DFT results

When the gas-phase reaction Si(nPr)Cl3 → SiCl3 + nPr is calculated with r2SCAN-D4//PBE0-D3(BJ), the bond strength as the dissociation enthalpy at T = 298 K is 345.7 kJ/mol.
We ran r2SCAN + SOC on ZrSi2-type LuGe2 (remark: not checked against measurements) and found that its ρ₀λ product along a (constant mean free path approximation) is 12.3 ×10⁻¹⁶ Ω m², its b-axis ρ₀λ figure of merit in the constant-mean-free-path approximation is 23.1 ×10⁻¹⁶ Ω m², its ρλ along the c axis at constant λ is 9.50 ×10⁻¹⁶ Ω m² and its directionally averaged resistivity–mean free path product, constant-λ approximation is 13.0 ×10⁻¹⁶ Ω m².
We ran HSE06 on gallium-site arsenic in beta-gallia (C2/m) (in its lowest form at each charge) (remark: its two charges lie on unlike sites or axes; not checked against measurements) and found that its charge-state transition level (2+/0) referenced to the VBM is 3.13 eV, its rate of change with pressure of E_T − E_V for the (+2/0) level is 24 meV/GPa and its pressure coefficient of the energy separation from the (+2/0) level up to the CBM is 22 meV/GPa.
When a Ga atom (bonded to 4 O; 3.19 Å from the defect) at an O vacancy (charge +2; the missing O was bonded to 1 In and 2 Ga; nearest metals Ga at 2.3 Å, In at 2.3 Å, Ga at 2.8 Å, Ga at 3.2 Å and Ga at 3.2 Å) in amorphous In-Ga-Zn oxide (In:Ga:Zn = 1:3:2) is calculated with HSE06 on r2SCAN geometries (remark: such values missed their lab check; a learned potential made the glass), the ⁷¹Ga quadrupolar coupling constant C_Q is 17.9 MHz.
When the polar dissociation of an isolated Mn(CO)2 molecule to Mn(CO)⁻ and CO⁺ by electron impact is calculated with r2SCAN-D4//ωB97X-D3(BJ) (remark: not checked against measurements), the thermodynamic threshold energy at 0 K is 14.96 eV.
When erbium-doped tetragonal Hf0.5Zr0.5O2 (space group P42/nmc) with Er on 6.25% of its cation sites and compensating vacancies on 1.56% of its O sites (clamped to the polar phase's (111) plane at -2% biaxial strain, in its own lowest orientation, one quasi-random Hf15Zr15Er2O63 cell) is calculated with LDA (remark: not checked against measurements), the min(a_pc, b_pc, c_pc) is 5.015 Å, the intermediate axis length of the pseudocubic unit cell is 5.023 Å and the maximum pseudocubic lattice parameter is 5.106 Å.
When the SiHCl + Cl channel of gas-phase SiHCl2 dissociation is calculated with PBE0-D3(BJ)//ωB97X-D3(BJ) (remark: not checked against measurements), the bond dissociation energy at 0 K is 3.53 eV.
When a cluster of 3 Ru atoms on the bare monoclinic ZrO2(-111) surface (unreacted with the surface) is calculated with rev-vdW-DF2 (remark: the same calculation in r2SCAN+rVV10 missed its lab check; its magnetic state differs between methods; the flat form isn't level), the energy of the heaped or upright form less the flat-lying form is 0.45 eV.
We ran HSE06 + Boltzmann transport with a constant mean free path on Zr5AlSn3 (P63/mcm) (r2SCAN structure) (remark: the same calculation in r2SCAN missed its lab check; so anisotropic that a polycrystal's value can lie far from the mean) and found that its low-field Hall coefficient R_0 for H ∥ a at T = 295 K is -2.16 ×10⁻¹⁰ m³/C, its ordinary Hall resistivity per unit field ρ_H/B at 295 K for weak B along c (negative for electron-like conduction) is -0.730 ×10⁻¹⁰ m³/C and its orientation-averaged normal Hall coefficient at 295 K (low field, negative for n-type conduction) is -1.68 ×10⁻¹⁰ m³/C.
When a substrate-free film of 6 cation layers cut parallel to (10-10) from a wurtzite-type ZnO crystal (P63mc) (2×1 cell, with 3 H2O taken up on each face per 34 Å² cell) is calculated with LDA on r2SCAN+rVV10 geometries (remark: not checked against measurements; some molecules are loosely bound and turn easily; sensitive to the arrangement of H), the magnitude of the vacuum-level offset between the two faces is 0.01 eV.
When ZrO2 (polar orthorhombic Pca2₁) doped with Sc on 6.25% of the cation sublattice and charge-balanced by vacancies on 1.56% of O sites ((001) film at +3% biaxial strain, one quasi-random Zr30Sc2O63 cell, single domain, axis 1 the long one and 3 along the polarization as counted from fluorite) is calculated with r2SCAN+rVV10 (remark: not checked against measurements), the elastic constant C11 is 165 GPa, the elastic constant C22 is 328 GPa, the elastic constant C33 is 326 GPa, the elastic constant C23 is 97 GPa, the elastic constant C13 is 47 GPa and the elastic constant C12 is 29 GPa.
We ran RPBE on rescaled rev-vdW-DF2 geometries on a single N-for-Mo substitution 0.1 Å deep in the Mo/Si-terminated (110) slab of tetragonal MoSi2 (N relaxes off the site) (remark: the same calculation in rev-vdW-DF2 missed its lab check on pure metals; metastable, as the impurity lies over 1 eV lower away from the site) and found that its formation energy of substitutional N at the Mo site relative to NH3(g) − 3/2 H2(g) and Mo(s) is 2.60 eV and its E_seg (vs. equivalent site 4.6 Å deep, negative when this site is preferred) is -2.81 eV.
When rhenium–aluminum divacancy in Re2Al (I4/mmm) is calculated with r2SCAN (remark: not checked against measurements; a lower path may exist; uses lower magnetic states in which it wasn't relaxed), the activation volume of migration along the c axis is 10.5 Å3, the Vineyard attempt frequency along c is 2.3 THz and the magnitude of the imaginary frequency at the saddle point along c is 7.6 THz.
When Ce-alloyed polar Pca2₁ Hf0.5Zr0.5O2 with Ce on 6.25% of cation sites ((001) film at 0% biaxial strain, one quasi-random Hf15Zr15Ce2O64 cell) is calculated with r2SCAN+rVV10, the ECN of Ce is 6.7, the mean bond length around Ce is 2.264 Å, the ECN of Hf is 6.8, the mean bond length around Hf is 2.135 Å, the ECN of Zr is 6.7 and the mean bond length around Zr is 2.147 Å.
When the reaction O-Co(C5H5)* + H2O → O-Co(OH)* + CpH (co-reactant's ligand exchange; following O-H* + CoCp2 → O-Co(C5H5)* + CpH; the grafted Co is bonded to one O and one OH of the surface) on hydroxylated (101) surface of α-cristobalite SiO2, 4.9 OH nm⁻², all single silanols (1.63 nm² cell) is calculated with ωB97M-V//r2SCAN+rVV10 (remark: r2SCAN+rVV10 missed its lab check on barriers; a spin crossing wasn't calculated; the reference surface isn't in its lowest form; the reference surface relaxed to a lower form), the transition state energy with respect to the isolated reactants is 0.54 eV and the reverse activation energy from the adsorbed products is 0.46 eV.
We ran r2SCAN on r2SCAN+rVV10 geometries on the reaction Al-O + HF → Al-F + H-O of one molecule with one Al-O bond in amorphous Al2SiO5 (at one 1.72 Å bond picked for a low transition state, with the attacked Al bonded to 4 O, and the leaving O to 1 Si and 1 Al at an angle of 121° to the bond) (remark: the same calculation in r2SCAN+rVV10 missed its lab check on reaction energies; a learned potential made the glass; other bonds change too; the search is unsure in glasses with a metal; the attacked bond doesn't fully break) and found that its ΔE_r with respect to the isolated gas molecule and the empty glass host (exothermic if < 0) is -1.45 eV.